First-principles data

| compound | space group | case | experiment | theory | result |
|---|---|---|---|---|---|
| tetragonal MnCrNbO₆ | P4₂nm, tetragonal | - | - | r²SCAN+U | magnetic moment 0.00 μB per atom |
| triclinic NaAlSi₆O(CN₂)₄N₆ | P1, triclinic | - | - | PBE0 | formation energy -0.83 eV per atom |
| triclinic ZrTi₂O₆ | P1, triclinic | - | - | r²SCAN+rVV10 | magnetic moment 0.00 μB per atom |
| monoclinic IrTe₂ | P2/m, monoclinic | - | - | DFT (LDA) | formation energy -0.29 eV per atom |
| tetragonal Ho₈Th | I4/mmm, tetragonal | - | - | anisotropic Eliashberg theory in r²SCAN | superconducting temperature by anisotropic Eliashberg theory in r2SCAN 4.4 K |
| trigonal CaCdZnSb₂ | P3m1, trigonal | temperature: 300, bands: hse06, carriers: electrons, doping: 19 | - | AMSET without the carriers' screening of phonons (r²SCAN's bands fitted to HSE06's, with spin-orbit coupling) | Seebeck coefficient with 10¹⁹ electrons per cm³ at 300 K by AMSET -180 μV/K; peak power factor with electrons at 300 K by AMSET 12.8 μW/(cm K²); peak power factor with electrons at 300 K by AMSET along the best axis 18.3 μW/(cm K²); ratio of the best axis's peak power factor with electrons at 300 K by AMSET to the worst axis's at that doping 12.2; peak figure of merit with electrons at 300 K for an assumed lattice 0.28 |
| wurtzite AlN | - | - | band gap = 6.28 eV (wurtzite, 300 K) | DFT-HSE06 | computed least direct gap 5.60 eV |
| orthorhombic CaB₂O₄ | Pbcn, orthorhombic | temperature: 300 | - | Boltzmann equation in PET-MAD, on a structure that the potential relaxed and DFT didn't | share of the lattice thermal conductivity that is tunnelling between modes at 300 K by the Boltzmann equation in a learned potential 10.85 %; share of the heat-carrying phonons' scattering that is by four-phonon collisions at 300 K by the Boltzmann equation in a learned potential 16.1 %; free path beyond which half of the heat is carried at 300 K by the Boltzmann equation in a learned potential 4.9 nm; lattice thermal conductivity along a at 300 K by the Boltzmann equation in a learned potential 2.81 W/(m K); lattice thermal conductivity along b at 300 K by the Boltzmann equation in a learned potential 8.04 W/(m K); lattice thermal conductivity along c at 300 K by the Boltzmann equation in a learned potential 2.02 W/(m K) |
| hexagonal RaSiO₃ | P6₃/mmc, hexagonal | - | - | DFT-r2SCAN | shear modulus 47 GPa; Young's modulus 122 GPa |
| tetragonal ZrNbSn | I4/mmm, tetragonal | - | - | DFT-r2SCAN | formation energy -0.47 eV per atom |
| hexagonal C₁₄H₃F₄ | P6̄, hexagonal | - | - | r²SCAN, from the optical spectrum | plasma energy of the free electrons 3.23 eV |
| trigonal Mg₅GeS₆ | P3̄m1, trigonal | - | - | HSE06+D3 | computed least direct gap 2.66 eV; density 3.11 g/cm³; energy above competing phases 46 meV/atom |